DFT results

As measured, PdMn (CuAuI type, P4/mmm) has an ordered moment of 4.4 μB (for Mn, 298 K, neutron diffraction). When CuAu-I-type PdMn is calculated with GGA-PBE, the maximum atomic magnetic moment μ_max is 3.78 μB, the μ0M is 0.00 T, the magnitude of the spin polarization at the Fermi level is 0.0 % and the lowest energy among non-FM spin configurations, referenced to FM is -263 meV per magnetic atom.
We ran r2SCAN+U on VTcCl6 (P-31m) and found that its maximum atomic magnetic moment μ_max is 2.20 μB, its μ0M is 0.00 T and its lowest energy among non-FM spin configurations, referenced to FM is -119 meV per magnetic atom.
When VS (P63/mmc) is calculated with r²SCAN, the maximum atomic magnetic moment μ_max is 2.22 μB and the μ0M is 0.00 T.
We ran GGA-PBE on Sc2MnCo (I4/mmm) and found that its maximum atomic magnetic moment μ_max is 2.80 μB, its μ0M is 0.00 T, its magnitude of the spin polarization at the Fermi level is 0.0 % and its lowest energy among non-FM spin configurations, referenced to FM is -6 meV per magnetic atom.
When rhombohedral CrCoLa2O6 (R-3) is calculated with r2SCAN+U, the maximum atomic magnetic moment μ_max is 2.38 μB, the μ0M is 0.31 T and the lowest energy among non-FM spin configurations, referenced to FM is 23 meV per magnetic atom.
We ran r²SCAN on orthorhombic SnAu2Mn6 (Fmmm) and found that its maximum atomic magnetic moment μ_max is 3.91 μB, its μ0M is 0.00 T, its magnitude of the spin polarization at the Fermi level is 0.0 % and its lowest energy among non-FM spin configurations, referenced to FM is -164 meV per magnetic atom.
When Cr2GeO5 (P-1) is calculated with r²SCAN, the maximum atomic magnetic moment μ_max is 2.39 μB, the μ0M is 0.00 T and the lowest energy among non-FM spin configurations, referenced to FM is -40 meV per magnetic atom.
We ran r²SCAN on Cu3Mo2Cl9 (Cm) and found that its maximum atomic magnetic moment μ_max is 2.04 μB and its μ0M is 0.22 T.
We ran GGA-PBEsol on CsW4O12 (F-43m) (remark: the magnetic order is undecided) and found that its maximum atomic magnetic moment μ_max is 0.08 μB, its μ0M is 0.03 T, its magnitude of the spin polarization at the Fermi level is 64 % and its lowest energy among non-FM spin configurations, referenced to FM is 2 meV per magnetic atom.
We ran r²SCAN on U4Ru7As6 (Im-3m) and found that its maximum atomic magnetic moment μ_max is 1.93 μB, its μ0M is 0.00 T, its magnitude of the spin polarization at the Fermi level is 0.0 % and its lowest energy among non-FM spin configurations, referenced to FM is -6 meV per magnetic atom.
When Co21B6Sb2 (Fm-3m) is calculated with r²SCAN, the maximum atomic magnetic moment μ_max is 2.11 μB, the μ0M is 1.00 T, the magnitude of the spin polarization at the Fermi level is 40 % and the lowest energy among non-FM spin configurations, referenced to FM is 24 meV per magnetic atom.
When cubic CoAgCs2F6 (Fm-3m) is calculated with r²SCAN, the maximum atomic magnetic moment μ_max is 3.04 μB, the μ0M is 0.00 T and the lowest energy among non-FM spin configurations, referenced to FM is -10.7 meV per magnetic atom.
We ran r2SCAN+U on tetragonal Ir4Cr3O14 (P4_2/mnm) and found that its maximum atomic magnetic moment μ_max is 2.23 μB, its μ0M is 0.00 T, its magnitude of the spin polarization at the Fermi level is 0.0 % and its lowest energy among non-FM spin configurations, referenced to FM is -5 meV per magnetic atom.
When Li4AgO3 (P-4m2) is calculated with r²SCAN, the maximum atomic magnetic moment μ_max is 0.20 μB, the μ0M is 0.00 T, the magnitude of the spin polarization at the Fermi level is 0.0 % and the lowest energy among non-FM spin configurations, referenced to FM is -19 meV per magnetic atom.
We ran r²SCAN on tetragonal Fe2NaP2 (I4/mmm) and found that its maximum atomic magnetic moment μ_max is 1.80 μB, its μ0M is 0.00 T, its magnitude of the spin polarization at the Fermi level is 0.0 % and its lowest energy among non-FM spin configurations, referenced to FM is -24 meV per magnetic atom.
When tetragonal ReF5 (I4/m) is calculated with r2SCAN+rVV10, the maximum atomic magnetic moment μ_max is 0.84 μB, the μ0M is 0.00 T and the lowest energy among non-FM spin configurations, referenced to FM is -70.4 meV per magnetic atom.
We ran r²SCAN on cubic InWRu2 (Fm-3m) (remark: the magnetic order is undecided) and found that its maximum atomic magnetic moment μ_max is 0.44 μB, its μ0M is 0.00 T, its magnitude of the spin polarization at the Fermi level is 0.0 % and its lowest energy among non-FM spin configurations, referenced to FM is -1.3 meV per magnetic atom.
We ran r²SCAN on monoclinic Ti2SBr2 (C2/m) and found that its maximum atomic magnetic moment μ_max is 1.10 μB, its μ0M is 0.00 T and its lowest energy among non-FM spin configurations, referenced to FM is -112 meV per magnetic atom.
When AgVF7 (P21) is calculated with r2SCAN+U, the maximum atomic magnetic moment μ_max is 0.57 μB and the μ0M is 0.09 T.
When monoclinic Ga2Fe2MgN5 (C2) is calculated with r²SCAN, the maximum atomic magnetic moment μ_max is 3.31 μB, the μ0M is 0.10 T and the lowest energy among non-FM spin configurations, referenced to FM is -293 meV per magnetic atom.
When rhombohedral MoMn3O6 (R3) is calculated with r²SCAN, the maximum atomic magnetic moment μ_max is 3.99 μB, the μ0M is 0.00 T and the lowest energy among non-FM spin configurations, referenced to FM is -64.4 meV per magnetic atom.
Experimentally, CrLaO3 (perovskite, Pnma) has an ordered moment of 2.8 μB (for Cr). We ran r2SCAN+U on rhombohedral perovskite CrLaO3 and found that its maximum atomic magnetic moment μ_max is 2.36 μB and its μ0M is 0.00 T.
When tetragonal Cr3Na2Si2O8 (I4) is calculated with r2SCAN+U, the maximum atomic magnetic moment μ_max is 3.09 μB, the μ0M is 0.25 T and the lowest energy among non-FM spin configurations, referenced to FM is -180 meV per magnetic atom.
We ran r²SCAN on Ba2Ti2Fe2As4O (I4/mmm) and found that its maximum atomic magnetic moment μ_max is 2.89 μB, its μ0M is 0.00 T, its magnitude of the spin polarization at the Fermi level is 0.0 % and its lowest energy among non-FM spin configurations, referenced to FM is -256 meV per magnetic atom.